Simulation summary

r2SCAN run on Ca3Au4Al7 in C2/m finished: elastic stiffness C46 = -3.1 GPa
r2SCAN run on GeNa2O6Rh2 in C2/m, #12 finished: shortest Ge–O bond length = 1.91 angstrom, shortest Rh–O bond length = 2.04 angstrom, shortest Na–O bond length = 2.38 angstrom
r2SCAN run on Ba2ZnF8 in C2/m finished: m*_DOS (electrons) = 10 m₀, Nc at 300 K = 8.4e+20 per cm³, energy distance to the next-lowest conduction band with the same spin orientation = 0.53 eV, hole mass = 9.6 m₀, density of states effective mass of holes = 13 m₀, effective DOS Nv (T = 300 K) = 1.2e+21 per cm³
r2SCAN run on Ir4La2Si3Ta in P-4m2, #115 finished: ⟨q_Bader⟩(La) = 1.58 e, ⟨q_Bader⟩(Ta) = 1.30 e, ⟨q_Bader⟩(Ir) = -1.59 e, ⟨q_Bader⟩(Si) = 0.64 e